wurtzite AlN in P63mc, Be on Al's site next to interstitial H, in its lowest form at each charge
functional: r²SCAN
remark: not checked against measurements
defect relaxation volume for q = 0: 0.1 Å3
rate of change of formation energy with (001) in-plane biaxial tensile strain at charge 0: 100 meV/%
∂E_form/∂ε for [100] uniaxial loading with free lateral relaxation, tensile strain positive, charge 0: 36 meV/%

o-hafnium dioxide in #29, strontium–yttrium defect pair (Sr_Hf–Y_Hf), in its lowest form at each charge
functional: DD-r2SCAN
remark: the pair may not be bound; not checked against measurements
Ω_rel for q = -3 with EF at the valence-band maximum: 23.7 Å3
ΔV_rel (q = -3, EF = EC): 18.2 Å3
∂E^f/∂ε_biax, (001) plane, tensile ε > 0, q = -3, EF = VBM: -442 meV/%
first derivative of the defect formation energy with respect to tensile strain, [100] uniaxial stress, q = -3, Fermi level pinned at the top of the valence band: -64 meV/%

hexagonal gallium(III) nitride, magnesium–zinc defect pair (Mg_Ga–Zn_Ga), in its lowest form at each charge
functional: DD-r2SCAN
remark: not checked against measurements
defect relaxation volume for q = 0: 5.0 Å3
rate of change of formation energy with (001) in-plane biaxial tensile strain at charge 0: -107 meV/%
strain derivative of the defect formation energy for uniaxial stress along [100] (tensile strain positive), charge state 0, minimum over defect orientations: -50 meV/%
strain derivative of the defect formation energy for uniaxial stress along [100] (tensile strain positive), charge state 0, maximum over defect orientations: -7 meV/%

lanthanum disilicide (LaSi2) in #141, oxygen–vacancy defect pair (O_i–V_Si)
functional: r²SCAN
relaxation volume in a 216-site supercell: 2.4 Å3
separation between the defect atom and its nearest Si neighbour: 1.70 angstrom
O–vacancy-centre distance: 2.54 angstrom
QTAIM charge of the O defect atom: -1.57 e

HZO (HfZrO4) in #7, scandium–strontium defect pair (Sc_Hf–Sr_Hf), an ordered alloy, in its lowest form at each charge
functional: DD-r2SCAN
remark: not checked against measurements
Ω_rel for q = -1 with EF at the valence-band maximum: 13.7 Å3
ΔV_rel (q = -1, EF = EC): 11.6 Å3
∂E^f/∂ε_biax, (001) plane, tensile ε > 0, q = -1, EF = VBM: -186 meV/%
first derivative of the defect formation energy with respect to tensile strain, [100] uniaxial stress, q = -1, Fermi level pinned at the top of the valence band: -68 meV/%

alpha-Al2O3 in R-3c, Ga on Al's site next to interstitial O, in its lowest form at each charge
functional: HSE06
remark: not checked against measurements
Ω_rel for q = -2 with EF at the valence-band maximum: 13.9 Å3
ΔV_rel (q = -2, EF = EC): -2.6 Å3
∂E^f/∂ε_biax, (001) plane, tensile ε > 0, q = -2, EF = VBM: -590 meV/%
strain derivative of the defect formation energy for uniaxial stress along [100] (tensile strain positive), charge state -2, EF at the VBM, minimum over defect orientations: -222 meV/%
max ∂E_form/∂ε for [100] uniaxial stress, tension positive, maximum taken over orientations, charge state q = -2, εF = VBM: -191 meV/%

beta-gallia in #12, zinc–zirconium defect pair (Zn_Ga–Zr_Ga), in its lowest form at each charge
functional: DD-r2SCAN
remark: not checked against measurements
defect relaxation volume for q = 0: 12.2 Å3
rate of change of formation energy with (001) in-plane biaxial tensile strain at charge 0: -203 meV/%
∂E_form/∂ε for [100] uniaxial loading with free lateral relaxation, tensile strain positive, charge 0: -47 meV/%

zinc-blende GaP in F-43m, Te on P's site next to Zn on Ga's site, in its lowest form at each charge
functional: r²SCAN
remark: not checked against measurements
defect relaxation volume for q = 0: 14.1 Å3
rate of change of formation energy with (001) in-plane biaxial tensile strain at charge 0: -89 meV/%
strain derivative of the defect formation energy for uniaxial stress along [110] (tensile strain positive), charge state 0, minimum over defect orientations: -46 meV/%
strain derivative of the defect formation energy for uniaxial stress along [110] (tensile strain positive), charge state 0, maximum over defect orientations: -41 meV/%

tetragonal rutile stannic oxide, antimony–zinc defect pair (Sb_Sn–Zn_Sn), in its lowest form at each charge
functional: HSE06
remark: not checked against measurements
Ω_rel for q = -1 with EF at the valence-band maximum: -1.2 Å3
ΔV_rel (q = -1, EF = EC): -10.1 Å3
∂E^f/∂ε_biax, (001) plane, tensile ε > 0, q = -1, EF = VBM: 3 meV/%
first derivative of the defect formation energy with respect to tensile strain, [100] uniaxial stress, q = -1, Fermi level pinned at the top of the valence band: 1 meV/%

c-silicon, zinc–chromium defect pair (Zn_Si–Cr_i), in its lowest form at each charge
functional: r²SCAN
Ω_rel for q = +1 with EF at the valence-band maximum: 7.3 Å3
ΔV_rel (q = +1, EF = EC): 4.5 Å3
∂E^f/∂ε_biax, (001) plane, tensile ε > 0, q = +1, EF = VBM: -56 meV/%
strain derivative of the defect formation energy for uniaxial stress along [110] (tensile strain positive), charge state +1, EF at the VBM, minimum over defect orientations: -53 meV/%
max ∂E_form/∂ε for [110] uniaxial stress, tension positive, maximum taken over orientations, charge state q = +1, εF = VBM: 1 meV/%

zincblende SiGe, nickel substitutional on silicon (Ni_Si), an ordered alloy, in its lowest form at each charge
functional: HSE06
remark: the same atoms are lower as another defect; the spin is unsure; not checked against measurements
defect relaxation volume for q = 0: -3.8 Å3
minimum dE_f/dε over defect orientations for biaxial tensile strain in the (001) plane, charge state 0: -48 meV/%
maximum dE_f/dε over defect orientations for biaxial tensile strain in the (001) plane, charge state 0: 63 meV/%
strain derivative of the defect formation energy for uniaxial stress along [110] (tensile strain positive), charge state 0, minimum over defect orientations: -23 meV/%
strain derivative of the defect formation energy for uniaxial stress along [110] (tensile strain positive), charge state 0, maximum over defect orientations: 30 meV/%

sinoite (disilicon dinitride oxide), carbon–vacancy defect pair (C_N–V_N), in its lowest form at each charge
functional: HSE06
remark: not checked against measurements
Ω_rel for q = -1 with EF at the valence-band maximum: 2.9 Å3
ΔV_rel (q = -1, EF = EC): -6.4 Å3